Computed values

clean Cu(111), reaction Cu(hfac)2 → Cu(hfac)* + hfac* (Cu(hfac)2 = bis(hexafluoroacetylacetonato)copper), A = 1.48 nm², P = 10 Pa; transition-state theory on rev-vdW-DF2//r2SCAN+rVV10 (remark: this method missed its lab check on sticking probabilities; a lower, reacted state exists); log10 kr (reverse reaction, kr in s⁻¹) at 250 °C: 9.8
diamond cubic Si, (O_i–V_Si) defect complex, charge +1, spin 1/2, about C2v symmetry, nucleus: O with 2 Si at 1.71 Å, part of the defect, 3.23 Å from the atom with the most spin; HSE06; smallest-magnitude principal value of the ¹⁷O hyperfine tensor: -70.3 MHz; ¹⁷O HFC principal value Aii (second largest in magnitude): -72.0 MHz; ¹⁷O principal hyperfine coupling constant (largest in magnitude): -76.5 MHz; core-polarisation term of the isotropic ¹⁷O HFCC: 0.50 MHz
MgO (Fm-3m), interstitial Au; G₀W₀@r2SCAN + r2SCAN relaxation energies (remark: a lower state may be missing; spin-orbit coupling matters here, and is left out; less sure for a partly filled d or f shell; a charge may not be stable; the host's gap may be too narrow; not converged with the cell's size; not checked against measurements); donor level (0/1+) above Ev: 6.13 eV; acceptor level (1−/0) above Ev: 5.80 eV
AlH(CH3)F dissociation into AlHF and CH3 on the Al-terminated (110) surface of γ-TiAl; r2SCAN+rVV10//rev-vdW-DF2 (remark: this method puts whole depositions too far uphill; the slab's lower magnetic state isn't used); reaction energy relative to isolated adsorbed species, without coadsorbate interactions: 0.59 eV
atomic O adsorbed on Si-terminated NiSi2(111); r2SCAN+rVV10//rev-vdW-DF2 (remark: the same calculation in rev-vdW-DF2 missed its lab check); formation energy relative to H2O(g) and H2(g): -0.01 eV
isolated slab with 6 metal-atom layers built from bulk ferroelectric Pca21 HfO2 in the (001) orientation, polar axis along c, 1×2 cell of 52 Å² with 2 Sm on Hf sites in the middle layers, 1 O vacancy, and 2 each of OH⁻ added on the positive face and H⁺ on the negative face; PBEsol on r2SCAN+rVV10 geometries (remark: not checked against measurements; the doped film is only metastable); solution energy (taking up bixbyite Sm2O3 and giving off monoclinic HfO2): -0.123 eV per Sm
the reaction SiCl2I2* → SiCl2I* + I* on Si/Ti-terminated C54-TiSi2(131) (axes a < b < c); r2SCAN+rVV10//rev-vdW-DF2 (remark: not checked against measurements; an adsorbate has partly split); reaction energy relative to isolated adsorbed species, without coadsorbate interactions: -1.37 eV
hexagonal wurtzite Al0.75Y0.25N(0001) slab between the N-terminated (111) surfaces of two TaN electrodes shorted together, single-domain film of 8 cation layers, zigzag-chain ordering of the minority cation, abrupt interfaces, rocksalt TaN coherently strained to the film; LDA on r2SCAN+rVV10 geometries (remark: the same calculation in r2SCAN+rVV10 missed its lab check; the electrode is strained by up to 7.8%; an electrode reconstructed; includes any change in the interface's bonding); n-type Schottky barrier for P away from the electrode relative to P toward it: -0.26 eV
perovskite cell of 4 SrTiO3 units with 1 of its titanium atoms replaced by zirconium, P1 phase in a (001) film epitaxially constrained to the SrRuO3 lattice, referred to pseudocubic axes a ≤ b; LDA (remark: not checked against measurements; functionals give different space groups; for one orientation of the dopants; the cell is polar, so this may be a frozen ferroelectric's response; omits the quantum motion that keeps real SrTiO3 non-polar; includes local shifts around the defects); ionic polarization calculated from formal charges: 9.2 μC cm⁻²
C2H2 adsorbed on Si-terminated t-MoSi2(112); detailed balance with unit sticking on RPBE//rev-vdW-DF2 (remark: the same calculation in rev-vdW-DF2 missed its lab check on binding energies); log10 of the rate constant for desorption in s⁻¹ at 200 °C: 0.5; log10 of the rate constant for desorption in s⁻¹ at 300 °C: 3.5; log10 of the rate constant for desorption in s⁻¹ at 400 °C: 5.5
4H-SiC (P6_3mc, hexagonal), (C_i–C_i) defect complex, 4H polytype, charge +1, spin 1/2, about Cs symmetry, nucleus: C with 1 C at 1.39 Å and 3 Si at 1.88 to 1.89 Å, 1.39 Å from the atom with the most spin; r2SCAN on HSE06 geometries; integrated spin magnetization in the atom's Voronoi volume: 0.095 electrons
fluorine substituting for oxygen in amorphous gallium zinc oxide with Ga:Zn = 2:1, 3-fold O site, pre-defect distances 1.83/1.94 Å to Ga and 2.09 Å to Zn; HSE06 (remark: a learned potential made the glass; not checked against measurements; one site in one model); transition level (1−/1+) below Ec: -0.52 eV
H3PO4-assisted hydrolysis of the Ge–Ge bond in the germanium cluster model Ge(GeH3)(OH)2-GeH3 in aqueous solution, adduct-free direct alternative to the lowest reaction path identified, at 1 M etchant with 3 more explicit waters; ωB97M-V/SMD//B3LYP-D4 (remark: this method missed its lab check; ωB97M-V's barriers for Ge and SiGe are far above those from measured etch rates); ΔG‡(25 °C, largest rise from reactants or any earlier minimum): 146.8 kJ mol⁻¹
SiH2I2 adsorbed on hydroxylated monoclinic ZrO2(-111), with 4.5 bridging OH per nm², coverage 0.75 per nm², reacted: split into SiH2 (on O and Zr), I (on Zr) and I (unbound), 2 I-Si bonds opened; r2SCAN+rVV10 (remark: not checked against measurements; other products may be lower); ΔE_ads, reactive, from the gas phase (exothermic < 0): -2.64 eV
wurtzite GaN (P63mc), N on Ga's site, charge +2, Cs symmetry, local vibrational mode: the 4th highest of 7, mostly of atoms other than the defect's N, in a phonon gap; r²SCAN (remark: its lab check passed, but had no case like this); harmonic wavenumber shift Δν for ¹⁵N-for-¹⁴N substitution at the defect's nitrogen atom: -0.4 cm⁻¹
amorphous SiO2 with 4.1 OH per nm², reaction O-[C5H13O2Si]* + HfCp(NMe2)3 → O-Hf(C5H5)(NMe2)2* + [C5H13O2Si]NMe2 (HfCp(NMe2)3 = (cyclopentadienyl)tris(dimethylamido)hafnium) at a full inhibitor layer of trimethoxy(propyl)silane (bound by Si(nPr)(OMe)3 + H* → SiC5H13O2* + CH4O; 2.8 per nm²), less one molecule per cell,, 1.45 nm² cell; HSE06-D3(BJ)//r2SCAN+rVV10 (remark: not checked against measurements; one patch of a glass that a learned potential made; the slab has a lower form); ΔEr for forming the adsorbed products from the non-interacting reactants: 0.97 eV
process TiCl3(NC4H8)(g) + e⁻ → TiCl3(g) + NC4H8⁺(g, rearranged) + 2e⁻, ligand: pyrrolidino; r2SCAN-D4//ωB97X-D3(BJ) (remark: not checked against measurements); thermodynamic threshold energy at 0 K: 8.57 eV
the reaction IrCp(CO)2* + H* → Ir(CO)2* + CpH* on Al/Ir-terminated IrAl(110); harmonic transition-state theory on RPBE//rev-vdW-DF2 (remark: a much lower path may exist; DFT didn't follow the whole path); log₁₀(k1/s⁻¹), forward step, per site with θ = 1 for each adsorbed reactant, T = 200 °C: -6.4; log₁₀(k1/s⁻¹), forward step, per site with θ = 1 for each adsorbed reactant, T = 300 °C: -3.0; log₁₀(k1/s⁻¹), forward step, per site with θ = 1 for each adsorbed reactant, T = 400 °C: -0.6; log10 of the reverse reaction rate per site in s⁻¹ at unit coverages and 300 °C: -4.1
HfSiO4 (I41/amd), N on O's site next to N on O's site, charge 0, atom: N with 1 N at 1.53 Å, 1 Si at 1.73 Å and 2 Hf at 2.23 to 2.24 Å, part of the defect; r²SCAN; ground-state Bader charge of N: -1.34 e
slab model of the monoclinic Hf0.5Zr0.5O2 (010) surface (P21/c, free-standing, 6 cation layers), 1 × (2 N replacing 3 O) per 27 Å² on each of the two faces, Hf planes alternating with Zr planes; HSE06 on r2SCAN+rVV10 geometries (remark: this method missed its lab check; the k-mesh can miss a band edge); ionization energy from the bulk VBM at the surface with the higher vacuum level: 8.95 eV; bulk-based ionization potential (IP) of the surface with lower E_vac: 6.68 eV
bare TiN(100) surface, C atom (in C8H10O2Ru; bonded to O and Ru; C-O 1.19 Å, C-Ru 1.80 Å) of the adsorbed product of the step Ru(dmbd)(CO)3 → Ru(dmbd)(CO)2* + CO* (dmbd = 2,3-dimethylbutadiene), adsorbate coverage of 0.86 per nm²; PBEsol ΔSCF on r2SCAN+rVV10 geometries (remark: its lab check passed, but had no case like this; the product may have lower forms); C 1s XPS peak position on a Fermi-referenced binding-energy scale calibrated with one measured line: 286.34 eV
bare AlN(10-10) surface, Si atom (in C3H9Si; bonded to 3 C, and to N of the surface) of reacted SiMe3Cl (split into C3H9Si (on Al and N) and Cl (on Al)), adsorbate coverage of 1.08 per nm²; r2SCAN ΔSCF on r2SCAN+rVV10 geometries (remark: not checked against measurements; other products may be lower); ΔBE(Si 2p3/2) vs. Si bonded to 3 C and 1 Cl in Me3SiCl(g): -1.07 eV; initial-state part of the Si 2p3/2 shift (relative to Si bonded to 3 C and Cl in gaseous SiMe3Cl): 0.22 eV; final-state (screening) part of the Si 2p3/2 shift (relative to Si bonded to 3 C and Cl in gaseous SiMe3Cl): -1.29 eV
isolated system of one neutral magnesium atom and one neutral vanadium atom, lowest-lying state found, rV(r)/(Z_1Z_2) in atomic units; scalar-relativistic r2SCAN (remark: not checked against measurements; r2SCAN's free V atom has a configuration that isn't the lowest in CCSD(T)); Coulomb screening function at an internuclear distance of 1.4 Å: 0.00450; Coulomb screening function at an internuclear distance of 1.5 Å: 0.00334; Coulomb screening function at an internuclear distance of 1.6 Å: 0.00249; Coulomb screening function at an internuclear distance of 1.8 Å: 0.00136; Coulomb screening function at an internuclear distance of 2 Å: 0.000697; Coulomb screening function at an internuclear distance of 2.2 Å: 0.000205
monoclinic HfO2 (P21/c), As on O's site, on the O site with 3 Hf neighbours at a mean 2.08 Å, net spin 0 μB at charge +7 and 1 μB at charge +6; HSE06 (remark: it has rearranged away from the named sites; one charge is never the lowest (negative U); an unsure charge correction; the host also self-traps holes; such energies were too low in their lab check); vertical optical ionization energy, hole to the valence band, initial charge state +7: 4.41 eV